First-principles data

orthorhombic KFeRuF7 (Imma)
functional: DFT (r2SCAN)
maximum local magnetic moment: 3.83 μ_B
Js: 0.00 T
E(lowest non-FM order) − E(FM): -16.4 meV per magnetic atom

CoRuO4 (Cmmm)
functional: DFT (r2SCAN)
maximum local magnetic moment: 0.36 μ_B
Js: 0.00 T
Fermi-level spin polarization magnitude: 0.0 %
E(lowest non-FM order) − E(FM): -14 meV per magnetic atom

KFeAs (P4/nmm)
functional: DFT-PBE
maximum local magnetic moment: 2.12 μ_B
Js: 0.00 T
Fermi-level spin polarization magnitude: 0.0 %
E(lowest non-FM order) − E(FM): -88 meV per magnetic atom

monoclinic NiRuF8 (C2/m)
functional: DFT (r2SCAN)
remark: the magnetic order is undecided
maximum local magnetic moment: 1.50 μ_B
Js: 0.00 T
E(lowest non-FM order) − E(FM): -21.5 meV per magnetic atom

trigonal Mo5Se6Cl6 (P31m)
functional: r²SCAN+rVV10
maximum local magnetic moment: 1.83 μ_B
Js: 0.00 T
E(lowest non-FM order) − E(FM): -298 meV per magnetic atom

rhombohedral FeScF6 (R-3)
functional: DFT (r2SCAN)
maximum local magnetic moment: 4.06 μ_B
Js: 0.00 T
E(lowest non-FM order) − E(FM): -3 meV per magnetic atom

cubic VMnRh2 (Fm-3m)
functional: DFT (r2SCAN)
maximum local magnetic moment: 3.87 μ_B
Js: 1.23 T
Fermi-level spin polarization magnitude: 67 %

tetragonal Mn2Ni2GeSe (P-4m2)
functional: DFT (r2SCAN)
maximum local magnetic moment: 3.78 μ_B
Js: 1.05 T
Fermi-level spin polarization magnitude: 64 %
E(lowest non-FM order) − E(FM): 133 meV per magnetic atom

hexagonal Ca2YbBe3Si3 (P-6m2)
functional: DFT (r2SCAN)
maximum local magnetic moment: 0.31 μ_B
Js: 0.00 T
Fermi-level spin polarization magnitude: 70 %

trigonal TlMnTe2 (P-3m1)
functional: DFT (r2SCAN)
maximum local magnetic moment: 4.18 μ_B
Js: 0.40 T
Fermi-level spin polarization magnitude: 86 %
E(lowest non-FM order) − E(FM): 58.1 meV per magnetic atom

monoclinic K3Cr2AgAs4 (C2/m)
functional: DFT (r2SCAN)
maximum local magnetic moment: 3.31 μ_B
Js: 0.00 T
E(lowest non-FM order) − E(FM): -164 meV per magnetic atom

orthorhombic Ce3PuO8 (Cmmm)
functional: DFT (r2SCAN)
maximum local magnetic moment: 3.58 μ_B
Js: 0.29 T
E(lowest non-FM order) − E(FM): 1 meV per magnetic atom